Simulation summary

Q: What does r2SCAN+rVV10 with HSE06 band edges give for a tetragonal Pt2Si (100)/orthorhombic ZnSiN2 (100) stack (remark: this method failed a lab check: a barrier's change between two metals on one substrate)?
A: The n-type SBH is 2.71 eV and the p-type SBH is 2.17 eV.

Q: What does r2SCAN+rVV10 give for a film of hexagonal Cr2AlC (0001) on tetragonal YSi2 (001)?
A: The work of separation is 4.02 J m⁻², the d_min (film–substrate) is 2.25 Å and the contact potential is 0.23 eV.

Task: estimate the r²SCAN result for the TiIr/AlN (10-10) metal-semiconductor junction.
Answer: interface energy E_int 2.20 J m⁻²

Q: What does r2SCAN+rVV10 with HSE06 band edges give for C2/m TaAs2(20-1) on Pca21 HfO2(100) (remark: this method failed a lab check: a barrier's change between two metals on one substrate)?
A: The n-type SBH is 1.81 eV and the p-type SBH is 4.23 eV.

Task: estimate the r2SCAN+rVV10 result for a film of orthorhombic YCuS2 (001) on tetragonal BaS3 (101).
Answer: work of separation 0.40 J m⁻², d_min (film–substrate) 2.23 Å and interfacial dipole shift 0.44 eV

Task: estimate the r2SCAN+rVV10 with HSE06 band edges result for a rhombohedral Bi (01-12)/tetragonal CoF2 (100) stack (remark: this method failed a lab check: a barrier's change between two metals on one substrate).
Answer: n-type SBH 1.73 eV and p-type SBH 3.23 eV

Q: What does r²SCAN give for the Nb5Si3/Si (111) metal-semiconductor junction, with Ba segregation?
A: The interface energy E_int is 1.13 J m⁻².

Task: estimate the r²SCAN result for the a-Ta0.8Ca0.2O1.6N0.4/GaN interface (remark: a learned potential made the glass).
Answer: insulator mass density ρ 6.863 g/cm3 and high-frequency dielectric constant of the insulator 4.388

Task: estimate the r2SCAN+rVV10 with HSE06 band edges result for tetragonal ZrO2 (101) on a tetragonal YVO4 (100) substrate.
Answer: Ev(ZrO2) - Ev(YVO4) -0.05 eV and Ec(ZrO2) - Ec(YVO4) 1.19 eV

Q: What does r²SCAN give for Mn in place of Al or Ga at the interface of AlAs on GaAs(001) (1.56×10¹⁴ per cm²)?
A: The energy difference ΔE (Ga site in the bulk-like region of GaAs minus main interfacial site) is -0.03 eV, the ΔE vs. main interface site (Ga site, GaAs atomic layer 8) is -0.02 eV, the energy difference ΔE when replacing Ga in the fourth GaAs atomic layer, measured from the main interface site is 0.00 eV, the energy at the Ga site in the second atomic layer of GaAs relative to the main interface site is 0.01 eV, the total energy with the impurity replacing Al in the first atomic layer of AlAs minus that with it at the main interface site is 0.03 eV and the energy difference ΔE (Al site in the bulk-like region of AlAs minus main interfacial site) is 0.09 eV.

Task: estimate the r2SCAN+rVV10 result for a film of hexagonal YSF (10-10) on tetragonal BaTiO3 (110).
Answer: work of separation 1.28 J m⁻², d_min (film–substrate) 1.97 Å and interfacial dipole shift 1.77 eV

Task: estimate the r2SCAN+rVV10 with HSE06 band edges result for a tetragonal V3B2 (100)/cubic NiO (100) stack (remark: this method failed a lab check: a barrier's change between two metals on one substrate).
Answer: n-type SBH 2.70 eV and p-type SBH 1.93 eV

Task: estimate the r2SCAN+rVV10 result for a film of cubic NdS (100) on cubic HfRu (100).
Answer: work of separation 2.47 J m⁻², d_min (film–substrate) 2.37 Å and contact potential -1.73 eV

Q: What does r2SCAN+rVV10 give for P6/mmm LaCu2(10-10) on F-43m TiPtGe(110)?
A: The d_min (film–substrate) is 2.41 Å and the interfacial dipole shift is -0.14 eV.

Task: estimate the HSE06 + spin-orbit coupling result for InP/Hg0.4375Zn0.5625Se on InP(110) (remark: this method failed a lab check: barrier for electrons).
Answer: Ec(Hg0.4375Zn0.5625Se) - Ec(InP) -0.473 eV

Task: estimate the r2SCAN+rVV10 result for I-4 Zr3Te(100) on P-4m2 Ga2AsP(100) [zincblende (110)] (remark: this method failed a lab check: work of separation).
Answer: work of separation 2.25 J m⁻²